First-principles data

Q: What does r²SCAN+rVV10 give for Ba2LaBiO6 [#12]?
A: The equilibrium crystal shape (ECS) elongation is 1.06, the ECS flatness is 1.03, the area fraction of the dominant facet family in the Wulff shape is 26 %, the Wulff-averaged surface energy is 1.08 J m-2, the energy of formation of a 5 nm nanocrystal is -2.524 eV per atom and the sphericity (Wulff construction) is 0.94.